{"compound": "Ru(0001), with a full layer of H in fcc hollows", "system": "C atom (in a molecule with no bond to the surface; bonded to H and 2 C; one of 5 alike) of intact adsorbed aniline, coverage 0.99 per nm²", "method": "RPBE ΔSCF on r2SCAN+rVV10 geometries", "remark": "its lab check passed, but had no case like this", "BE(C 1s) relative to the Fermi edge with single-line experimental calibration [eV]": 283.84}
{"compound": "clean (001) face of HfO2 in the monoclinic phase", "system": "C atom (bonded to 3 H and Ga; one of 2 alike) of intact adsorbed GaMe3, coverage 0.95 per nm²", "method": "r2SCAN ΔSCF on r2SCAN+rVV10 geometries", "remark": "its lab check passed, but had no case like this; the surface is metastable, as it has a lower form", "C 1s binding energy (referenced to the vacuum level of the adsorbate-free surface, calibrated to one measured line) [eV]": 289.07}
{"compound": "surface-hydroxylated m-ZrO2(-111) (4.5 OH_br/nm²)", "system": "C atom (bonded to 3 H and N; one of 6 alike) of intact adsorbed HfCp(NMe2)3, coverage 0.75 per nm²", "method": "PBEsol ΔSCF on r2SCAN+rVV10 geometries", "remark": "its lab check passed, but had no case like this; partly dissociated, with a bond stretched by over 18%; at best metastable, as a reacted form is lower; a bond of the surface opens", "C 1s binding energy (referenced to the vacuum level of the adsorbate-free surface, calibrated to one measured line) [eV]": 289.59}
{"compound": "bare Pnma-NiSi(010) (shortest cell edge along b)", "system": "C atom (bonded to 3 H and O; one of 4 alike) of intact adsorbed Ti(OMe)4, coverage 0.89 per nm²", "method": "RPBE ΔSCF on r2SCAN+rVV10 geometries", "remark": "its lab check passed, but had no case like this; the thin slab distorts; the surface is metastable, as it has a lower form; partly dissociated, with a bond stretched by over 18%", "BE(C 1s) relative to the Fermi edge with single-line experimental calibration [eV]": 286.74}
{"compound": "clean β-Si3N4(0001) surface", "system": "C atom (in C12H9Co2O6; bonded to 3 H and C; one of 3 alike) of reacted dicobalt hexacarbonyl tert-butylacetylene (split into C12H9Co2O6 (on N and Si) and H (on N)), coverage 0.67 per nm²", "method": "r2SCAN ΔSCF on r2SCAN+rVV10 geometries", "remark": "its lab check passed, but had no case like this; the surface is metastable, as it has a lower form; other products may be lower", "C 1s binding energy (referenced to the vacuum level of the adsorbate-free surface, calibrated to one measured line) [eV]": 289.86}
{"compound": "clean c-TaN(100) with a distorted structure", "system": "C atom (bonded to H and 2 C, and to Ta of the surface; C-C 1.37 to 1.48 Å, C-surface Ta 2.82 Å; one of 4 alike) of intact adsorbed benzene, coverage 0.65 per nm²", "method": "PBEsol ΔSCF on r2SCAN+rVV10 geometries", "remark": "its lab check passed, but had no case like this; the thin slab distorts; the surface is metastable, as it has a lower form; the slab is probably too thin, so it may be 0.4 eV off", "BE(C 1s) relative to the Fermi edge with single-line experimental calibration [eV]": 284.62}
{"compound": "hydroxylated wurtzite ZnO(0001), with 5.6 bridging OH per nm²", "system": "C atom (bonded to 3 F and C; one of 2 alike) of intact adsorbed hexafluoroacetylacetone (enol), coverage 0.92 per nm²", "method": "PBEsol ΔSCF on r2SCAN+rVV10 geometries", "remark": "its lab check passed, but had no case like this; the slab has an unscreened polarization field; the slab's own field lowers the top's lines by roughly 0.2 eV against the substrate's; a bond of the surface opens", "C 1s binding energy (referenced to the vacuum level of the adsorbate-free surface, calibrated to one measured line) [eV]": 294.99}
{"compound": "(0001) surface of AlN with three fluorine atoms for every four outermost aluminum atoms", "system": "C atom (in C2H6Ga; bonded to 3 H and Ga) of reacted GaMe3 (split into C2H6Ga (on Al and F) and CH3 (on Al)), coverage 1.00 per nm²", "method": "r2SCAN ΔSCF on r2SCAN+rVV10 geometries", "remark": "its lab check passed, but had no case like this; the slab has an unscreened polarization field; the slab's own field lowers the top's lines by roughly 0.55 eV against the substrate's; other products may be lower", "C 1s binding energy (referenced to the vacuum level of the adsorbate-free surface, calibrated to one measured line) [eV]": 289.92}
{"compound": "adsorbate-free Al (111) facet", "system": "C atom (in C8H13Pt; bonded to 3 H and C) of the adsorbed product of the step Pt(MeCp)Me3 → Pt(MeCp)Me2* + Me*, coverage 0.91 per nm²", "method": "PBEsol ΔSCF on r2SCAN+rVV10 geometries", "remark": "its lab check passed, but had no case like this; the product may have lower forms; the hole is probably overscreened in this small cell; a charge-transfer final state, so the main line may lie higher", "BE(C 1s) relative to the Fermi edge with single-line experimental calibration [eV]": 285.60}
{"compound": "bare Si0.5Ge0.5(100), with buckled dimers (p(2×2))", "system": "C atom (bonded to H and 2 C; C-C 1.37 to 1.43 Å) of intact adsorbed Ru(EtCp)2, coverage 0.82 per nm²", "method": "r2SCAN ΔSCF on r2SCAN+rVV10 geometries", "remark": "its lab check passed, but had no case like this; one random arrangement of the alloy; partly dissociated, with a bond stretched by over 18%; less sure, as electrons probably drifted into a level that the hole pulls down", "C 1s binding energy (referenced to the vacuum level of the adsorbate-free surface, calibrated to one measured line) [eV]": 289.15}
{"compound": "α-cristobalite SiO2(101) with 4.9 F per nm²", "system": "C atom (in C9H17N2Zr; bonded to 3 H and N; one of 4 alike) of reacted ZrCp(NMe2)3 (split into C9H17FN2Zr (with F from the slab, with no bond to the surface) and C2H6N (on Si)), coverage 0.61 per nm²", "method": "HSE06 ΔSCF on r2SCAN+rVV10 geometries", "remark": "its lab check passed, but had no case like this; other products may be lower", "C 1s binding energy (referenced to the vacuum level of the adsorbate-free surface, calibrated to one measured line) [eV]": 291.27}
{"compound": "adsorbate-free Mo (110) facet", "system": "C atom (bonded to H, 2 C and Ni) of intact adsorbed NiCp2, coverage 0.89 per nm²", "method": "r2SCAN ΔSCF on r2SCAN+rVV10 geometries", "remark": "its lab check passed, but had no case like this; partly dissociated, with a bond stretched by over 18%; at best metastable, as a reacted form is lower", "BE(C 1s) relative to the Fermi edge with single-line experimental calibration [eV]": 284.10}
{"compound": "adsorbate-free Pd (111) facet", "system": "C atom (in C2H5; bonded to 2 H and C, and to Pd of the surface) of the adsorbed product of the step ZnEt2 → ZnEt* + Et*, coverage 0.95 per nm²", "method": "RPBE ΔSCF on r2SCAN+rVV10 geometries", "remark": "its lab check passed, but had no case like this; the product may have lower forms", "BE(C 1s) relative to the Fermi edge with single-line experimental calibration [eV]": 283.18}
{"compound": "pristine bixbyite-type In2O3(111)", "system": "C atom (bonded to 3 H and C) of intact adsorbed EtSH, coverage 0.56 per nm²", "method": "PBEsol ΔSCF on r2SCAN+rVV10 geometries", "remark": "its lab check passed, but had no case like this; at best metastable, as a reacted form is lower", "C 1s binding energy (referenced to the vacuum level of the adsorbate-free surface, calibrated to one measured line) [eV]": 290.54}
{"compound": "Si(100)-(2×1) with one OH and one H coadsorbed on each dimer in a non-alternating arrangement along the row", "system": "C atom (in C6H19AlN3; bonded to 3 H and N; C-N 1.48 Å; one of 2 alike) of reacted Al(NMe2)3 (turned into C6H19AlN3 (with H from the slab, on O)), coverage 0.85 per nm²", "method": "PBEsol ΔSCF on r2SCAN+rVV10 geometries", "remark": "its lab check passed, but had no case like this; the surface is metastable, as it has a lower form; other products may be lower", "C 1s binding energy (referenced to the vacuum level of the adsorbate-free surface, calibrated to one measured line) [eV]": 291.08}
{"compound": "adsorbate-free Cu (111) facet", "system": "C atom (bonded to 3 H and Si) of intact adsorbed SiMe(NMe2)3, coverage 1.14 per nm²", "method": "PBEsol ΔSCF on r2SCAN+rVV10 geometries", "remark": "its lab check passed, but had no case like this; the hole is probably overscreened in this small cell", "BE(C 1s) relative to the Fermi edge with single-line experimental calibration [eV]": 284.65}
{"compound": "clean InAs(110) surface", "system": "C atom (in CH3O; bonded to 3 H and O) of the adsorbed product of the step MeOH → OMe* + H* (MeOH dissociates at a bond to H), coverage 0.64 per nm²", "method": "PBEsol ΔSCF on r2SCAN+rVV10 geometries", "remark": "its lab check passed, but had no case like this; the product may have lower forms", "C 1s binding energy (referenced to the vacuum level of the adsorbate-free surface, calibrated to one measured line) [eV]": 289.97}
{"compound": "hydroxylated (0001) surface of hexagonal La2O3 with 10.0 OH groups per nm²", "system": "C atom (bonded to H and 2 C, and to La of the surface) of intact adsorbed acetylacetone (enol), coverage 0.83 per nm²", "method": "r2SCAN ΔSCF on r2SCAN+rVV10 geometries", "remark": "its lab check passed, but had no case like this; one of several forms of this termination; the surface is metastable, as it has a lower form; at best metastable, as a reacted form is lower; a bond of the surface opens; a little less sure, as it converged slowly", "C 1s binding energy (referenced to the vacuum level of the adsorbate-free surface, calibrated to one measured line) [eV]": 287.34}
{"compound": "bare RuAl(110)", "system": "C atom (bonded to H, 2 C and Mg; one of 2 alike) of intact adsorbed MgCp2, coverage 1.00 per nm²", "method": "PBEsol ΔSCF on r2SCAN+rVV10 geometries", "remark": "its lab check passed, but had no case like this; partly dissociated, with a bond stretched by over 18%; at best metastable, as a reacted form is lower", "BE(C 1s) relative to the Fermi edge with single-line experimental calibration [eV]": 284.25}
{"compound": "bare (110)-oriented surface of rutile-structured TiO2", "system": "C atom (in C5H7O2; bonded to O and 2 C; one of 2 alike) of reacted acetylacetone (enol) (split into C5H7O2 (on Ti) and H (on O)), coverage 0.87 per nm²", "method": "HSE06 ΔSCF on r2SCAN+rVV10 geometries", "remark": "other products may be lower", "C 1s binding energy (referenced to the vacuum level of the adsorbate-free surface, calibrated to one measured line) [eV]": 293.11}
{"compound": "α-Al2O3 (0001) (hydroxylated, bridging OH: 15.3 nm⁻²)", "system": "C atom (in a molecule with no bond to the surface; bonded to H, 2 C and Zr; one of 5 alike) of intact adsorbed ZrCp(NMe2)3, coverage 0.73 per nm²", "method": "r2SCAN ΔSCF on r2SCAN+rVV10 geometries", "remark": "its lab check passed, but had no case like this", "C 1s binding energy (referenced to the vacuum level of the adsorbate-free surface, calibrated to one measured line) [eV]": 288.86}
{"compound": "adsorbate-free Pt (111) facet", "system": "C atom (bonded to H and 2 C, and to Pt of the surface) of intact adsorbed acetylacetone (enol), coverage 0.94 per nm²", "method": "RPBE ΔSCF on r2SCAN+rVV10 geometries", "remark": "its lab check passed, but had no case like this", "BE(C 1s) relative to the Fermi edge with single-line experimental calibration [eV]": 284.11}
{"compound": "Ir(111) with a quarter monolayer of O adsorbed at fcc hollows in a (2×2) pattern", "system": "C atom (bonded to H and 2 C, and to Ir of the surface; one of 3 alike) of intact adsorbed CpH, coverage 0.98 per nm²", "method": "PBEsol ΔSCF on r2SCAN+rVV10 geometries", "remark": "its lab check passed, but had no case like this; a bond of the surface opens", "BE(C 1s) relative to the Fermi edge with single-line experimental calibration [eV]": 283.93}
{"compound": "a-Ta2O5 (4.7 OH/nm²)", "system": "C atom (in C3H9Si; bonded to 3 H and Si; one of 3 alike) of reacted SiMe3Cl (split into C3H9Si (on O) and Cl (with no bond to the surface)), coverage 0.79 per nm²", "method": "HSE06 ΔSCF on r2SCAN+rVV10 geometries", "remark": "its lab check passed, but had no case like this; one small patch, and a learned potential made the glass; the surface is metastable, as it has a lower form; other products may be lower", "C 1s binding energy (referenced to the vacuum level of the adsorbate-free surface, calibrated to one measured line) [eV]": 288.24}